Simulation summary

r2SCAN+rVV10 on rescaled rev-vdW-DF2 geometries predicts that Pd_Mo defect at a depth of 0.1 Å in Mo/Si-terminated tetragonal MoSi₂(110) (remark: the same calculation in rev-vdW-DF2 missed its lab check on pure metals) has a Pd_Mo defect formation energy with chemical potentials from solid Pd and solid Mo of -0.87 eV and a seg. energy (ref. like site at depth 4.6 Å, negative favors this site) of -3.23 eV. RPBE on r2SCAN geometries gives substitutional Zr on the Ta site in amorphous Ta₇₅Si₂₅ (mean over sites) (remark: not checked against measurements; a learned potential made the glass) an E_sub with μ_Zr and μ_Ta set to the bulk elements of 0.36 eV. PBEsol on r2SCAN geometries gives substitutional Si on the Ru site in amorphous Ru₇₂B₂₈ (mean over sites) (remark: not checked against measurements; a learned potential made the glass) an E_sub with μ_Si and μ_Ru set to the bulk elements of -1.00 eV. RPBE on rescaled rev-vdW-DF2 geometries gives the δ-Ni₂Si(100) slab in which one Si atom 3.1 Å below the Ni-terminated surface is replaced by H (axes b < a < c, H sits at the side of the vacancy, whose formation is included) (remark: the same calculation in rev-vdW-DF2 missed its lab check on pure metals; the clean slab may be magnetic) an E_f(H_Si) with μ_H = ½ E(H₂, g) and μ_Si from bulk Si of 2.30 eV. RPBE on rescaled rev-vdW-DF2 geometries predicts that ε-TaN(101̄1), N-terminated, with one N at 4.8 Å depth replaced by Zr (Zr relaxes off the site) (remark: the same calculation in rev-vdW-DF2 missed its lab check on pure metals; metastable, as a structure with a displaced host atom lies over 1 eV lower) has a substitutional energy of Zr in place of N (Zr from bulk Zr, N to NH₃ gas − 3/2 H₂) of 9.94 eV. r2SCAN+rVV10 on rescaled rev-vdW-DF2 geometries predicts that Ni/Si-terminated NiSi(010) with one Si atom 5.0 Å below the surface replaced by Hf (axes b < a < c) (remark: the same calculation in rev-vdW-DF2 missed its lab check on pure metals) has a Hf_Si defect formation energy with chemical potentials from solid Hf and solid Si of 0.82 eV. BEEF-vdW on rescaled rev-vdW-DF2 geometries gives one substitutional silver atom on the titanium sublattice 4.6 Å beneath the Si/Ti-terminated (131) facet of TiSi₂ in the C54 structure (axes a < b < c) (remark: the same calculation in rev-vdW-DF2 missed its lab check on pure metals) an Ag_Ti defect formation energy with chemical potentials from solid Ag and solid Ti of 3.21 eV. RPBE on r2SCAN geometries gives substitutional Zn on the W site in amorphous W₃₆Si₁₄N₅₀ (mean over sites) (remark: not checked against measurements; a learned potential made the glass; the glass settled further at some sites) an E_sub with μ_Zn and μ_W set to the bulk elements of 0.11 eV. BEEF-vdW on rescaled rev-vdW-DF2 geometries gives Co in place of one Ru atom 4.6 Å below the Ru(10-10) surface (remark: the same calculation in rev-vdW-DF2 missed its lab check on pure metals; its moment differs between functionals, so its structure may too; a lower magnetic state may have been missed) a ΔE_subst with ferromagnetic Co(s) as source and Ru(s) as sink of 0.36 eV. RPBE on rescaled rev-vdW-DF2 geometries predicts that Ir-substituted θ-CuAl₂(001) (Al-terminated, one Al → Ir, site depth 4.7 Å) (remark: the same calculation in rev-vdW-DF2 missed its lab check on pure metals) has an Ir_Al defect formation energy with chemical potentials from solid Ir and solid Al of -0.60 eV. BEEF-vdW on rescaled rev-vdW-DF2 geometries gives a single zirconium atom substituted into the copper lattice 4.1 Å beneath the (111) face (remark: the same calculation in rev-vdW-DF2 missed its lab check on pure metals) a Zr_Cu defect formation energy with chemical potentials from solid Zr and solid Cu of 0.45 eV. r2SCAN+rVV10 on rescaled rev-vdW-DF2 geometries predicts that one In dopant at a first-layer Mo lattice site of the Mo(111) slab (remark: the same calculation in rev-vdW-DF2 missed its lab check on pure metals) has a ΔE for host + InH₃(g) → host with In in place of one Mo + 3/2 H₂(g) + Mo(s) of -3.46 eV and a seg. energy (ref. like site at depth 5.2 Å, negative favors this site) of -2.77 eV. rev-vdW-DF2 gives P substituting for one Si atom in the top layer of Si/Ti-terminated TiSi(210) (axes b < c < a) (remark: this method missed its lab check on pure metals) a ΔE for host + PH₃(g) → host with P in place of one Si + 3/2 H₂(g) + Si(s) of -1.52 eV and a seg. energy (ref. like site at depth 5.0 Å, negative favors this site) of -0.67 eV. RPBE on r2SCAN geometries predicts that substitutional In on the W site in amorphous Ta₄₀W₃₅Si₂₅ (mean over sites) (remark: not checked against measurements; a learned potential made the glass; only 2 sites gave a value) has an E_sub with μ_In and μ_W set to the bulk elements of 1.44 eV. r2SCAN+rVV10 on rescaled rev-vdW-DF2 geometries predicts that In in place of one Si atom 3.8 Å below the Co/Si-terminated CoSi2(110) surface (remark: the same calculation in rev-vdW-DF2 missed its lab check on pure metals) has a ΔE for host + InH₃(g) → host with In in place of one Si + 3/2 H₂(g) + Si(s) of 0.00 eV. RPBE on r2SCAN geometries predicts that substitutional Bi on the Ti site in amorphous Ti₄₂Si₈N₅₀ (mean over sites) (remark: not checked against measurements; a learned potential made the glass) has an E_sub with μ_Bi and μ_Ti set to the bulk elements of 4.88 eV. RPBE on r2SCAN geometries gives Pt on Ni's site in amorphous Ni50Zr50 (mean over sites) (remark: not checked against measurements; a learned potential made the glass; only 2 sites gave a value) an E_sub with μ_Pt and μ_Ni set to the bulk elements of -1.20 eV. PBEsol on r2SCAN geometries gives substitutional La on the Hf site in amorphous Hf₄₁Si₁₁N₄₈ (mean over sites) (remark: not checked against measurements; a learned potential made the glass) an E_sub with μ_La and μ_Hf set to the bulk elements of 0.78 eV. BEEF-vdW on rescaled rev-vdW-DF2 geometries predicts that Ru in place of one Al atom in the top plane of the Al-terminated NiAl(100) surface (remark: the same calculation in rev-vdW-DF2 missed its lab check on pure metals; the clean slab may be magnetic) has a Ru_Al defect formation energy with chemical potentials from solid Ru and solid Al of 0.73 eV. DFT-r2SCAN gives Be on Ta's site in amorphous Ta4N (mean over sites) (remark: not checked against measurements; a learned potential made the glass) an E_sub with μ_Be and μ_Ta set to the bulk elements of 0.74 eV. PBEsol on r2SCAN geometries predicts that substitutional P on the Zr site in amorphous Zr₄₁Si₁₁N₄₈ (mean over sites) (remark: not checked against measurements; a learned potential made the glass) has an E_sub with μ_P and μ_Zr set to the bulk elements of 3.53 eV. rev-vdW-DF2 predicts that substitutional Pd at the Al site 4.3 Å below the Al/Rh-terminated RhAl(110) surface (remark: this method missed its lab check on pure metals) has a Pd_Al defect formation energy with chemical potentials from solid Pd and solid Al of 2.50 eV. RPBE on r2SCAN geometries gives substitutional Ag on the Ru site in amorphous Ru₅₀Zr₅₀ (mean over sites) (remark: not checked against measurements; a learned potential made the glass) an E_sub with μ_Ag and μ_Ru set to the bulk elements of 0.67 eV. RPBE on rescaled rev-vdW-DF2 geometries gives substitutional Nb at the Si site 5.1 Å below the Si/Ti-terminated Ti₅Si₃(0001) surface (remark: the same calculation in rev-vdW-DF2 missed its lab check on pure metals) a Nb_Si defect formation energy with chemical potentials from solid Nb and solid Si of 3.28 eV. PBEsol on r2SCAN geometries gives substitutional Li on the Ta site in amorphous Ta₇₅Si₂₅ (mean over sites) (remark: not checked against measurements; a learned potential made the glass) an E_sub with μ_Li and μ_Ta set to the bulk elements of 0.85 eV. RPBE on r2SCAN geometries predicts that V on Ta's site in amorphous Ta40W35Si25 (mean over sites) (remark: not checked against measurements; a learned potential made the glass; only 2 sites gave a value) has an E_sub with μ_V and μ_Ta set to the bulk elements of -0.02 eV. RPBE on rescaled rev-vdW-DF2 geometries predicts that one zirconium atom incorporated on the silicon sublattice of ScSi at 5.4 Å below the scandium-terminated (010) face (axes c < a < b) (remark: the same calculation in rev-vdW-DF2 missed its lab check on pure metals; run without spin, though it may be magnetic) has a Zr_Si defect formation energy with chemical potentials from solid Zr and solid Si of 3.62 eV. BEEF-vdW on rescaled rev-vdW-DF2 geometries predicts that the In_Ni defect at a site 3.4 Å under the (100) surface of ferromagnetically ordered Ni (remark: the same calculation in rev-vdW-DF2 missed its lab check on pure metals) has an incorporation energy of In in place of Ni (In supplied by gaseous InH₃ minus 3/2 H₂, removed atom added to the ferromagnetic Ni crystal) of -1.72 eV and a seg. energy (ref. like site at depth 5.2 Å, negative favors this site) of 0.01 eV. rev-vdW-DF2 gives hydrogen incorporated at one Si lattice site 4.5 Å beneath the IrSi(011) surface (Si-terminated) (axes b < a < c, H sits at the side of the vacancy, whose formation is included) (remark: this method missed its lab check on pure metals; a whole plane shifted sideways, so it may depend on the slab's size) an E_f(H_Si) with μ_H = ½ E(H₂, g) and μ_Si from bulk Si of 2.77 eV. BEEF-vdW on rescaled rev-vdW-DF2 geometries gives substitutional Rh at the Al site 4.1 Å below the Al/Co-terminated CoAl(110) surface (remark: the same calculation in rev-vdW-DF2 missed its lab check on pure metals) a Rh_Al defect formation energy with chemical potentials from solid Rh and solid Al of 2.18 eV. BEEF-vdW on rescaled rev-vdW-DF2 geometries gives one platinum atom incorporated on the zirconium sublattice of ZrSi₂ at 1.1 Å below the silicon-terminated (021) face (axes c < a < b) (remark: the same calculation in rev-vdW-DF2 missed its lab check on pure metals) a Pt_Zr defect formation energy with chemical potentials from solid Pt and solid Zr of 1.36 eV and a seg. energy (ref. like site at depth 4.6 Å, negative favors this site) of -1.41 eV. PBEsol on r2SCAN geometries predicts that substitutional Ga on the Ru site in amorphous Ru₅₀Ti₅₀ (mean over sites) (remark: not checked against measurements; a learned potential made the glass) has an E_sub with μ_Ga and μ_Ru set to the bulk elements of -0.51 eV.